First-principles data

Task: estimate the WC result for tetragonal Te (tellurium) in P41.
Answer: calculated band gap 0.17 eV
Measurements on Te (P3121) find a band gap of 0.34 eV (crystalline Te).

Task: estimate the hybrid DFT (HSE06) result for triclinic Cu4P3S4 in P-1 (-2.4% biaxial strain parallel to (001), zero out-of-plane strain).
Answer: calculated band gap 2.03 eV

Q: What does DFT (LDA) give for orthorhombic Ag2PdO2 in Immm (+2% biaxial strain parallel to (010))?
A: The calculated band gap is 0.00 eV.

Q: What does hybrid DFT (HSE06) give for orthorhombic Cu2ZnGeTe4 in Ama2 (under uniaxial strain of +1.5% in the [010] direction, other dimensions fixed)?
A: The calculated band gap is 0.30 eV.

Task: estimate the hybrid DFT (HSE06) result for tetragonal Mg2Pb2SnSe5 in I4/mmm.
Answer: calculated band gap 0.62 eV

Q: What does hybrid DFT (HSE06) give for monoclinic In3AlN2P2 in Cm?
A: The calculated band gap is 0.00 eV.

Task: estimate the r²SCAN+rVV10 result for tetragonal Ni2InSn3 in P-4m2.
Answer: calculated band gap 0.00 eV

Task: estimate the vdW-DF2 result for trigonal Pb5CdSeTe5 in P3m1.
Answer: calculated band gap 0.73 eV

Q: What does hybrid DFT (HSE06) give for monoclinic C6H8Br2N2Ni in P2/c?
A: The calculated band gap is 3.57 eV.

Q: What does optPBE-vdW give for rhombohedral NaNdO2 in R-3m (under an applied pressure of 3 GPa) (remark: doubtful: the run may have ended in a false, metastable or unconverged electronic or spin state)?
A: The calculated band gap is 0.00 eV.

Q: What does hybrid DFT (HSE06) give for FeIr2Zn in R-3m (spins parallel)?
A: The calculated band gap is 0.00 eV.

Q: What does TPSSh give for monoclinic C10H8BrN3O2 in P21/m (-2% biaxial strain parallel to (001))?
A: The calculated band gap is 3.10 eV.

Task: estimate the hybrid DFT (HSE06) result for hexagonal Zr3TiSb2As2 in P-6m2.
Answer: calculated band gap 0.00 eV

Task: estimate the r²SCAN+SOC result for orthorhombic V3Ga3Al2 in Pmmm.
Answer: calculated band gap 0.00 eV

Q: What does optPBE-vdW give for Hf2CoNiSi2Ge2 in Pm (Pm order with 75% unlike pairs)?
A: The calculated band gap is 0.00 eV.

Q: What does DFT (r2SCAN) give for rhombohedral Ta5C3As2 in R-3m?
A: The calculated band gap is 0.00 eV.

Q: What does hybrid DFT (HSE06) give for Ba2InGaO5 in Cm?
A: The calculated band gap is 3.50 eV.

Task: estimate the HISS result for triclinic C4H5BrClN3 in P-1 (+3% biaxial strain parallel to (001)).
Answer: calculated band gap 4.07 eV

Q: What does EV93 give for AuAg4NiSn2 in Amm2 (on the lattice of AuCu4NiSn2)?
A: The calculated band gap is 0.00 eV.

Task: estimate the hybrid DFT (HSE06) result for La2Ir3InSi4 in P-4m2 (at 1.5 GPa).
Answer: calculated band gap 0.00 eV

Q: What does DFT-PBEsol give for Mg2Ge in Pnma (+0.8% biaxial strain in the (001) plane)?
A: The calculated band gap is 0.00 eV.
When unstrained Mg2Ge (Fm-3m) is measured, the band gap is 0.55 eV (polycrystal, thermal gap, extrapolated to 0 K).

Q: What does hybrid DFT (HSE06) give for rhombohedral KLuTe2 in R-3m (same cell size and shape as KGdTe2)?
A: The calculated band gap is 2.19 eV.

Q: What does DFT-PBEsol give for rhombohedral Co2CrGaO6 in R3?
A: The calculated band gap is 0.30 eV.

Q: What does hybrid DFT (HSE06) give for monoclinic Ti2Ni2SiGe in P21/m (under an applied pressure of 4 GPa)?
A: The calculated band gap is 0.00 eV.

Task: estimate the PBEsol+SOC result for cubic Ni8N in Fm-3m (under uniaxial strain of +0.5% in the [001] direction).
Answer: calculated band gap 0.00 eV

Q: What does HSE06+D3(BJ) give for 6R-TaSe2 in R3m (+0.5% biaxial strain in the (0001) plane)?
A: The calculated band gap is 0.00 eV.
When unstrained TaSe2 (phase not stated) is measured, the band gap is 0 eV (a metal, no gap).

Q: What does DFT (r2SCAN) give for cubic CrRh3 in Pm-3m (-2% biaxial strain parallel to (001))?
A: The calculated band gap is 0.00 eV.

Task: estimate the GW (G₀W₀@PBE) result for Mg3ZnO4 in Pmmm.
Answer: calculated band gap 5.26 eV

Task: estimate the DFT (r2SCAN) result for cubic Pd7Cd in Fm-3m (-1.2% biaxial strain parallel to (110)).
Answer: calculated band gap 0.00 eV

Q: What does DFT (LDA) give for AlGaTe2 in Cm (+1.5% biaxial strain in the (001) plane)?
A: The calculated band gap is 0.52 eV.

Task: estimate the DFT (LDA) result for tetragonal HfZrZn2Ga4 in I4/mmm (-0.5% biaxial strain parallel to (110)).
Answer: calculated band gap 0.00 eV

Q: What does DFT (LDA) give for Hf2TiNi4Ge4 in Immm?
A: The calculated band gap is 0.00 eV.